DFT results

At the r2SCAN meta-GGA level, a Cu2Pt5Si(201) slab (Pbam) shows a vacuum work function of 5.3 eV. At the r2SCAN+rVV10 level, GaCsTe2 (C2/c) shows a mean atomic volume of 40 A^3/atom.